Formula, Symmetry, Method, Result
K₃Tl₂NpS₆, "C2/m, No. 12", r2SCAN+rVV10, per-atom electron population of the occupied K(3p) states 6.0; occupied K 3p band centre relative to EF -13.99 eV; per-atom electron population of the occupied Tl(6s) states 1.4; occupied Tl 6s band centre relative to EF -5.74 eV; per-atom electron population of the occupied Tl(6p) states 1.3; per-atom electron population of the occupied Np(6d) states 2.3
Sr₃Rh₄Ga₂, "C2/m, No. 12", r²SCAN, per-atom electron population of the occupied Rh(4d) states 8.6; occupied Rh 4d band centre relative to EF -2.02 eV; per-atom electron population of the occupied Ga(4s) states 1.4; occupied Ga 4s band centre relative to EF -6.66 eV; per-atom electron population of the occupied Ga(4p) states 2.3; occupied Ga 4p band centre relative to EF -2.74 eV
Co2SbAs, Pmmn, r²SCAN, per-atom electron population of the occupied Co(3d) states 8.0; occupied Co 3d band centre relative to EF -1.93 eV; per-atom electron population of the occupied Sb(5s) states 1.7; occupied Sb 5s band centre relative to EF -10.06 eV; per-atom electron population of the occupied Sb(5p) states 3.4; occupied Sb 5p band centre relative to EF -4.16 eV
Tl₃AgCr₄O₁₄, "C2/c, No. 15", r²SCAN, per-atom electron population of the occupied Cr(3d) states 3.9; occupied Cr 3d band center relative to the valence band maximum -4.42 eV; per-atom electron population of the occupied O(2p) states 4.6; occupied O 2p band center relative to the valence band maximum -3.04 eV